{"formula": "clean GaN(10-10), with one Sc atom in the nearest like top site that isn't bonded to the site", "case": "reaction NH3(g) → NH2* + H* (dissociative adsorption; NH2 goes to the Ga atom and H to the N atom) at two bonded surface atoms (bare Ga and bare N), 1.32 nm² cell", "xc": "ωB97M-V//r²SCAN+rVV10", "remark": "not checked against measurements; the adsorbed state is at another site", "adsorption energy before reaction, E(adsorbed) − E(separated) [eV]": -1.57}
{"formula": "hydroxylated β-Ga2O3(010), with 5.8 terminal OH and 5.8 bridging OH per nm²", "case": "band of the antisymmetric Ga-O stretch of OH bonded to two Ga (mixed with the skeletal bend at OH bonded to two Ga; Ga-O stretch of OH bonded to Ga; 8 modes per cell), 1.4 nm² cell", "xc": "GGA-PBEsol", "remark": "such values missed their lab check in r2SCAN+rVV10; less sure, as it couples to atoms that were held", "intensity-weighted mean harmonic frequency [cm⁻¹]": 574}
{"formula": "intermediate in the insertion reaction ScCl3 + SiF2 → Sc(SiClF2)Cl2 in the gas phase", "case": "singlet, with both the old and the new bonds", "xc": "ωB97X-D3(BJ)", "d(Sc–Cl) for the bond broken by the reaction [Å]": 2.46, "Mayer bond order (MBO) of the Sc–Cl bond cleaved during the reaction": 0.59, "scandium–silicon distance for the bond that the reaction forms [Å]": 2.93, "Sc-Si Mayer bond order (bond formed by the reaction)": 0.05, "silicon–chlorine distance for the bond that the reaction forms [Å]": 2.38, "Si-Cl Mayer bond order (bond formed by the reaction)": 0.64}
{"formula": "InGaZnO4 (IGZO)", "sg": "#10", "case": "oxygen divacancy (VO–VO), with its cations ordered, on the O site with 2 Ga + 2 Zn neighbours at a mean 1.99 Å and the O site with 2 Ga + 2 Zn neighbours at a mean 1.99 Å, net spin 1 μB at charge +1 and 0 μB at charge 0, in a metastable form at charge +1", "xc": "HISS + one-dimensional multiphonon theory with HSE06 coupling", "remark": "one charge is never the lowest (negative U); other routes probably dominate; such values missed their lab check badly, and real capture can be far faster", "electron capture cross section by direct multiphonon emission at room temperature for the defect in charge state +1 [cm²]": 1.4e-16}
{"formula": "gas-phase ion-pair formation e⁻ + CoCp(OH2) → Co(OH2)⁺ + Cp⁻ + e⁻", "xc": "PBE0-D3(BJ)//ωB97X-D3(BJ)", "remark": "not checked against measurements", "0 K thermochemical limit for the reaction [eV]": 7.78}
{"formula": "gas-phase dipolar dissociation e⁻ + Mo(CO)(PF3) → Mo(PF3)⁻ + CO⁺ + e⁻", "xc": "ωB97M-V//ωB97X-D3(BJ)", "remark": "not checked against measurements; a ground state's spin is unsure; spin-contaminated", "0 K thermochemical limit for the reaction [eV]": 14.88}
{"formula": "(Ca, Si)-codoped w-GaN with Ca on 16.7% and Si on 16.7% of cation sites", "case": "stress-free, one quasi-random Ga32Ca8Si8N48 cell, single domain", "xc": "r²SCAN", "remark": "the same calculation in r2SCAN+rVV10 missed its lab check; functionals disagree widely", "piezoelectric strain constant d33 [pm/V]": 3.4, "effective piezoelectric coefficient d33,f of a clamped film along c [pm/V]": 2.06}
{"formula": "interstitial O near the interface of amorphous HfO2 on amorphous InGaZn4O7", "case": "4.3 Å into the amorphous HfO2 from interface 1, bonded to 2 Hf + 1 O at charge +2, bonded to 3 Hf at charge -2", "xc": "r²SCAN", "remark": "one site in one model; one charge is only metastable; the glass itself may hold the carrier; not converged with the cell's size; the same calculation in HSE06 missed its lab check", "Fermi level above the amorphous InGaZn4O7 VBM at which charge states +2 and 0 have equal formation energy [eV]": 0.04, "Fermi level above the amorphous InGaZn4O7 VBM at which charge states +1 and 0 have equal formation energy [eV]": -0.64, "Fermi level above the amorphous InGaZn4O7 VBM at which charge states 0 and -1 have equal formation energy [eV]": 1.48}
{"formula": "a bilayer of α-In2Se3 (fourfold side down) on α-In2Se3 (fourfold side up) midway between AcBbA BcCaB and AcBbA CaAbC stacking", "case": "under a vertical pressure of 8 GPa, sites lettered from the bottom, anions in capitals", "xc": "LDA", "remark": "not checked against measurements; a layer's own planes slip at some shifts, so it may keep its form only by symmetry; the stacking is a saddle in r2SCAN+rVV10 once the layers' own planes may shear", "energy (enthalpy) relative to AcBbA BcCaB stacking [meV per unit cell]": 103.00, "interlayer distance between facing atomic planes [Å]": 2.416}
{"formula": "the aqueous equilibrium [Sr(H2O)9]²⁺ + Cl⁻ ⇌ [SrCl(H2O)7]⁺ + 2 H2O", "xc": "LC-ωPBE-D3(BJ)/SMD//B3LYP-D4 with no outer waters", "remark": "the same calculation in ωB97M-V/SMD missed its lab check; the method's mean absolute error on like measurements is 8.8 log units", "common logarithm of the equilibrium binding constant at 25 °C": 5.3}
{"formula": "the reaction AlHCl2* → AlCl2* + H* on Ir(111)", "xc": "rev-vdW-DF2", "transition-state Al–H bond length for the bond being broken [Å]": 2.95, "ν‡ (magnitude of the imaginary frequency, fixed slab) [cm⁻¹]": 208, "net adsorbate charge at the transition state from Bader analysis [e]": 0.68, "ZPE difference between transition state and initial state [eV]": -0.08}
{"formula": "MgO (magnesium oxide)", "case": "Mg-site Ti (TiMg), charge +2, atom: O with 1 Ti at 1.99 Å and 5 Mg at 2.15 to 2.27 Å, 2.0 Å from the defect", "xc": "r²SCAN ΔSCF", "remark": "such values missed their lab check", "O 1s core-electron binding energy shift (ΔCEBE) relative to the pristine lattice [eV]": 1.37, "O 1s BE shift due to initial-state effects, relative to the perfect lattice [eV]": 1.85, "core-hole screening component of the oxygen 1s XPS chemical shift vs. the defect-free crystal [eV]": -0.48}